Simulation summary

amorphous InGaZnO4, In atom (bonded to 5 O; 2.22 Å from the defect) at an O vacancy (charge +2; the missing O was bonded to 3 In; nearest metals In at 2.1 Å, In at 2.2 Å, In at 2.2 Å, Zn at 3.0 Å and In at 3.2 Å) by LAK on r2SCAN geometries (remark: such values missed their lab check, which had only other elements; a learned potential made the glass; the sign means little, as η is near 1) → ¹¹⁵In quadrupolar coupling constant C_Q 229 MHz